First-principles data

Within HSE06+D3(BJ)//r2SCAN+rVV10, a 4-atom Al cluster on bare rutile TiO2(110) (unreacted with the surface) (remark: the same calculation in r2SCAN+rVV10 missed its lab check; an atom lies within the surface; the lowest form lies wholly beneath the top layer; the two forms lie at unlike depths, so it's no preference of shape; the program warned about an electronic state; depends on the slab's thickness) is found to have a relative energy of the upright or heaped isomer with respect to the flat-lying isomer of 5.05 eV.
Within DD-r2SCAN, F on O's site next to P on Si's site in Si2N2O [Cmc21] (in its lowest form at each charge) (remark: not checked against measurements) is found to have a relaxation volume of the defect with charge +1, electron chemical potential at the VBM of 2.9 Å³ and a V_rel (q = +1, EF = CBM) of 13.1 Å³.
HBr(ads) → Br(ads) + H(ads) on the Mo/Si-terminated (110) surface of the tetragonal phase of MoSi2 was studied in r2SCAN+rVV10//rev-vdW-DF2 (remark: the same calculation in rev-vdW-DF2 missed its lab check; the saddle is mainly another motion than the bond's breaking), where its Ea from the adsorbed reactant equals 0.06 eV and its TS energy vs. gas-phase reactant equals -0.57 eV.
Within optB86b-vdW on r2SCAN geometries, Y on the Al site in tetragonal Al3Ru2 [I4/mmm] (most favorable crystallographically distinct site, rich conditions limited only by the pure elements or spontaneous vacancies, no other intermetallics or compounds included) (remark: not checked against measurements) is found to have an Y impurity formation energy in the Ru-rich limit, referenced to bulk Y of 0.11 eV and an Y impurity formation energy in the Al-rich limit, referenced to bulk Y of 1.23 eV.
Within DD-RSH-CAM, Sc on Ge's site in GeSi3 [P-4m2] (an ordered alloy) (remark: a charge may not be stable; this method missed its lab check on levels) is found to have a classical energy barrier to non-radiative electron capture by the defect in charge state 0 of 0.26 eV.
Within transition-state theory on PBEsol with r2SCAN+rVV10's prefactor, a single Ga adatom on Ta(110) (remark: the same calculation in r2SCAN+rVV10 missed its lab check on barriers) is found to have a single-path hopping rate in the most favorable direction at 25 °C of 870000 s⁻¹, a single-path hopping rate in the most favorable direction at 100 °C of 1.9e+07 s⁻¹, a single-path hopping rate in the most favorable direction at 250 °C of 6.2e+08 s⁻¹ and a single-path hopping rate in the most favorable direction at 400 °C of 4.3e+09 s⁻¹.
Within rev-vdW-DF2, Ni(CH2CHCH2)2 on Ni-terminated δ-Ni2Si(100) (b < a < c setting) with 4.8 I nm⁻² preadsorbed (slab area 1.05 × 10⁻¹⁴ cm² per cell) (remark: close to its periodic image, so may depend on the cell's size) is found to have a shortest interfacial Ni–Si bond, adsorbate Ni to surface Si of 2.34 Å, a shortest Ni_ads–Ni_surf distance of 2.69 Å, a shortest interfacial C–Ni bond, adsorbate C to surface Ni of 2.02 Å, a largest Ni-C bond length inside the adsorbate of 2.22 Å and a maximum C-C bond length within the adsorbate of 1.43 Å.
Within PBEsol on HSE06 geometries, the complex formed by C on the B site and a vacancy on the N sublattice in h-BN [P6_3/mmc] (at the measured lattice, charge -1, spin 1/2, about C1 symmetry, nucleus: B with 2 N at 1.41 to 1.45 Å and 1 C at 1.55 Å, 1.55 Å from the atom with the most spin) (remark: this charge is never the stable one) is found to have an isotropic ¹¹B hyperfine coupling constant of -13.2 MHz, a dipolar hyperfine coupling T of ¹¹B (A∥ = a_iso + 2T) of 3.54 MHz, a nuclear quadrupole coupling constant of ¹¹B of 3.69 MHz and a Voronoi spin population of the atom of 0.071 electrons.
Within optB88-vdW//rev-vdW-DF2, CCHCHCC(ads) on (Al,Co)-terminated CoAl(110) with preadsorbed Al (13.2 nm⁻²) (slab area 0.91 × 10⁻¹⁴ cm² per cell) (remark: the same calculation in rev-vdW-DF2 missed its lab check on clean surfaces; the clean surface was searched harder than the layer) is found to have a change in adsorbate binding energy from the clean surface (positive = weakened, negative = strengthened) of 0.59 eV.
Within rev-vdW-DF2, the band of the O-H stretch of weakly hydrogen-bonded OH bonded to two Hf (the lower in wavenumber of 2 such; one mode per cell) at the reacting site before the step O-H* + O-HfCl3* → (O)2HfCl2* + HCl (earlier: HfCl4 binds at O-H and loses Cl as HCl) on amorphous HfO2 with a surface OH density of 6.7 nm⁻² (computational cell 1.2 nm² in area) (remark: such values missed their lab check in r2SCAN+rVV10; one small patch, and a learned potential made the glass) is found to have a harmonic vibrational wavenumber ν̃ of 3527 1/cm.
Mn substituting for Al at the coincidence interface of RuAl(110) with N-terminated TiN(111) (1.64 nm² of interface per solute atom, surface cell ratio 13:21, relative rotation 11.3°, residual TiN strain 1.7% / -1.2%) was studied in RPBE (remark: the same calculation in r2SCAN missed its lab check; an idealized interface, with no sites tried inside the TiN), where its Rice-Wang change in work of separation per solute atom, solute on the RuAl fracture surface (negative if embrittling) equals -0.04 eV.
An O atom (bonded to 3 In; 3.56 Å from the defect) at an O vacancy (charge +2; the missing O was bonded to 1 In, 2 Ga and 1 Zn; nearest metals Zn at 2.4 Å, Ga at 2.5 Å, In at 2.8 Å, Ga at 2.9 Å and Ga at 3.5 Å) in a-InGaZnO (In:Ga:Zn = 3:2:1) was studied in DFT-r2SCAN (remark: not checked against measurements; a learned potential made the glass; without the cell's charged background, about 0.2 eV higher per unit of positive charge; with the core hole its sign may differ), where its initial-state O 1s core-level binding energy shift relative to the O average in the defect-free film equals -0.11 eV and its defect-induced initial-state shift in the O 1s binding energy of the same atom equals -0.16 eV.
interstitial H near the interface of SiO2 on Si0.75Ge0.25(001) strained to Si (5.4 Å into the amorphous SiO2 from interface 1, bonded to 1 O at charge +1, bonded to 1 Si at charge -1, Fermi level at the VBM of Si0.75Ge0.25, against H2 molecules) was studied in DFT-r2SCAN (remark: one site in one model; its depth differs with its charge; not checked against measurements), where its defect formation energy in charge state +1 equals 1.76 eV.
Within r2SCAN+rVV10, the etch step (*N)2(*NH)Si(SH) + HF(g) + H2O(g) → (*N)2(*NH)SiF + H2O(g) + H2S(g) (HF replacing SH, with H2O as the proton's relay) on β-Si3N4(0001) surface with 6.0 NH2 groups and 6.0 NH groups per nm² (simulation box with 1.50 nm² in-plane area) (remark: this method missed its lab check on barriers; a barrierless path may exist; a higher saddle may lie on the way) is found to have a forward barrier from the adsorbed state of 1.98 eV.
An O atom (bonded to 2 In and 2 Ga; 2.91 Å from the defect) at interstitial H (charge +1; as a hydroxyl; nearest metals Ga at 2.4 Å, Zn at 2.4 Å, Zn at 2.7 Å, In at 3.0 Å and In at 3.2 Å) in amorphous In-Ga-Zn oxide (In:Ga:Zn = 3:1:1) was studied in DFT-r2SCAN (remark: such values missed their lab check; a learned potential made the glass), where its ¹⁷O quadrupolar coupling constant C_Q equals 2.72 MHz and its electric field gradient asymmetry parameter equals 0.47.
Within DFT-r2SCAN, wurtzite Zn0.67Mg0.33O with Ga on 8.33% of the cation sites and compensating vacancies on 4.17% of the cation sites (stress-free, one quasi-random Zn26Mg16Ga4O48 cell, single domain) (remark: the same calculation in r2SCAN+rVV10 missed its lab check) is found to have a piezo coefficient d33 of 23.1 pm/V, a piezo coefficient d31 of -9.3 pm/V, a piezo coefficient d15 of -10.1 pm/V and a piezoelectric strain coefficient d33,f of a laterally clamped film, along c of 11.20 pm/V.
A Zn atom (neighbours O at 1.92, 1.97, 2.02 and 2.03 Å; nearest metal In at 2.91 Å; 1.92 Å from the defect) at an O vacancy (charge +2; the missing O was bonded to 2 In and 1 Zn; nearest metals Zn at 1.9 Å, In at 1.9 Å, In at 2.3 Å, In at 3.1 Å and In at 3.2 Å) in amorphous In-Ga-Zn oxide (In:Ga:Zn = 4:1:1) was studied in DFT-r2SCAN (remark: such values missed their lab check; a learned potential made the glass), where its ⁶⁷Zn NQCC (C_Q) equals -20.9 MHz and its electric field gradient asymmetry parameter equals 0.43.
Within r2SCAN on r2SCAN+rVV10 geometries, an N atom (bonded to N and O) of intact adsorbed N2O on bare AlN(10-10) (coverage 1.08 per nm²) (remark: less sure, as electrons probably drifted into a level that the hole pulls down) is found to have a q_Bader(N) with the core hole (hole charge included) of -0.16 e and an adsorbate Bader electron gain in the core-hole state (overstates charge transfer) of 0.48.
Within DFT-r2SCAN, a (11-20)-oriented surface of hexagonal Mg [P6_3/mmc] (15.9 Å thick slab, relaxed (1×1) surface cell, cleaved between planes 1.59 Å apart, topmost Mg atom) is found to have an out-of-plane displacement Δz from the bulk site (positive outward) of -0.07 Å, an in-plane shift Δr∥ from the bulk lattice site of 0.03 Å and a nearest-neighbor Mg-Mg distance of 3.105 Å.
Within RPBE//r2SCAN+rVV10, the reaction Al(OiPr)* + F* + iPrOH(g) → Al(OiPr)2* + HF(g) at a top Al atom (originally bonded to 3 F and 3 O) on fluorinated α-Al2O3(0001), with 10.2 F per nm² (in a rebuilt form of the surface, 1.37 nm² cell) (remark: not checked against measurements; the surface has many rebuilt forms, and lower ones may exist) is found to have a ΔE of ligand uptake of 0.38 eV.
a 4-layer stack of InSe in AbbA BaaB AccA CaaC stacking (sites lettered from the bottom, anions in capitals) was studied in rev-vdW-DF2 (remark: not checked against measurements; sensitive to the choice of valence shells), where its interlayer E_bind (per interface) equals 15.62 meV/Å².
Within PBEsol on HSE06 geometries, Tc on the In site in bixbyite In2O3 (charge +3, spin 1/2, on the In site with 6 O at a mean 2.19 Å, about C2 symmetry, nucleus: In with 6 O at 2.10 to 2.34 Å, 3.4 Å from the atom with the most spin, mean of 2 alike) is found to have a ¹¹⁵In nuclear quadrupole coupling constant of 139 MHz and a Voronoi spin population of the atom of 0.012 electrons.
Within HSE06 on r2SCAN geometries, an O atom (neighbours Ga at 1.91 Å (which has 4 O), Ga at 1.95 Å (4 O), In at 2.15 Å (5 O); 1.7 Å from the defect) at an O vacancy (charge +2; the missing O was bonded to 1 In and 2 Ga; nearest metals Ga at 1.8 Å, In at 2.1 Å, Ga at 2.6 Å, Ga at 3.2 Å and In at 3.3 Å) in amorphous In-Ga-O with In:Ga = 1:2 (remark: such values missed their lab check; a learned potential made the glass; includes a lasting rearrangement of the glass) is found to have a ¹⁷O quadrupolar coupling constant C_Q of 6.31 MHz and an electric field gradient asymmetry parameter of 0.56.
Within HSE06-D3(BJ)//r2SCAN+rVV10, the etch step (*Ge)GeF3 + HCl(g) → *GeH + GeClF3(g) (HCl breaking the last Ge-Ge back bond; once the site has reacted with 2 F2) on (2×1) Ge(100) with one fluorine atom chemisorbed on each atom of the surface dimers (simulation box with 1.28 nm² in-plane area) (remark: r2SCAN+rVV10 missed its lab check on barriers; a better way to the gas may need less; other bonds change too) is found to have an overall activation energy (maximum energy rise from any state to any later state, desorption included) of 1.75 eV.